First-principles data

Q: What does r²SCAN+D3(BJ)-ATM give for the (001) surface plane of rock-salt ScN in Fm3̄m (6.8 Å thick layer)?
A: The γ_surf is 1.58 J m-2.

Q: What does r²SCAN give for the (112̄0) surface plane of CrNbC₂ in P6̄m2 (8.7 Å thick layer) (remark: doubtful: it includes the strain energy of another functional's geometry)?
A: The γ_surf is 2.72 J m-2.

Q: What does SevenNet-l3i5 (machine-learned potential) give for the (112̄0) surface plane of CaFCl in P6₃/mmc (9.8 Å thick layer)?
A: The γ_surf is 0.53 J m-2.

Task: estimate the RPBE result for the (112̄0) surface plane of Ga₂O₃ in R3̄ (5.1 Å thick layer) (remark: doubtful: it includes the strain energy of another functional's geometry).
Answer: γ_surf 0.93 J m-2

Q: What does PBEsol give for the (100) surface of rutile SnO2 in P42/mnm (9.5 Å film)?
A: The γ_surf is 1.30 J m-2.

Q: What does r²SCAN give for the (110) surface plane of ordered Ge₀.₅Si₀.₅O₂ in I4₁md (8.6 Å thick layer) (remark: doubtful: it includes the strain energy of another functional's geometry)?
A: The γ_surf is 1.25 J m-2.

Q: What does PBEsol give for the (110) surface plane of MnCoPtNi in Pmm2 (4.3 Å thick layer)?
A: The γ_surf is 2.08 J m-2.

Task: estimate the MACE-MPA-0 (machine-learned potential) result for the (112̄0) surface plane of Na₆SbBi in P6̄m2 (5.4 Å thick layer).
Answer: γ_surf 0.23 J m-2

Q: What does LDA give for the (11-20) surface of In2GaAlN4 in P3m1 (8.4 Å film) (remark: doubtful: it includes the strain energy of another functional's geometry)?
A: The γ_surf is 1.55 J m-2.

Q: What does PBE give for the (101̄0) surface plane of TaW₂N₃ in P6̄2m (17.3 Å thick layer) (remark: doubtful: it includes the strain energy of another functional's geometry)?
A: The γ_surf is 1.96 J m-2.

Q: What does SevenNet-0 (machine-learned potential) give for the (112̄0) surface plane of CuInO₂ in R3m (5.1 Å thick layer)?
A: The γ_surf is 0.47 J m-2.

Task: estimate the r²SCAN result for the (001) surface plane of Ti₂VC₃ in Immm (18.0 Å thick layer) (remark: doubtful: it includes the strain energy of another functional's geometry).
Answer: γ_surf 3.65 J m-2